- freestanding (011)-oriented HfO₂ thin film 8 cation layers thick, cut from the ferroelectric orthorhombic Pca2_1 phase, c is the polar axis, no adsorbates, in-plane lattice allowed to relax, areas and surface polarity labels refer to the as-cut slab: r2SCAN+rVV10 (remark: not checked against measurements; the film left that phase as it relaxed, and what it became depends on the search) mean bond length of O bound to 3 cations (at the polarization's negative face) 2.12 Å, mean Bader charge of O bound to 3 cations (at the polarization's negative face) -1.31 e
- Pbcn ZrO₂ (011) slab in vacuum (8 cation layers), indices for (a, b, c) = (5.0, 5.6, 5.2) Å, 2 H₂O(ads) per 38 Å² on each side: r2SCAN+rVV10 (remark: not checked against measurements; the Pbcn crystal isn't quite a minimum; it may have no barrier to the lower form; only metastable) mean bond length of O bound to 3 cations (at the surface) 2.13 Å, mean Bader charge of O bound to 3 cations (at the surface) -1.32 e, mean bond length of OH bound to 1 cation (at the surface) 2.01 Å, mean Bader charge of OH bound to 1 cation (at the surface) -0.65 e, mean bond length of OH bound to 2 cations (at the surface) 2.20 Å, mean Bader charge of OH bound to 2 cations (at the surface) -0.70 e